With LAK on r2SCAN geometries, we obtain for a Zn atom (bonded to 4 O at 1.98 to 2.00 Å) in amorphous InGaZnO4 (cooled at 3 K/ps) (defect-free, quenched sample 7) (remark: such values missed their lab check; a learned potential made the glass) a zinc-67 quadrupolar coupling C_Q of -13.7 MHz.